Calculated properties

KUO3 (Pm-3m), neutral K vacancy, K-rich by r2SCAN+U => net magnetic moment change Δμ 1 μB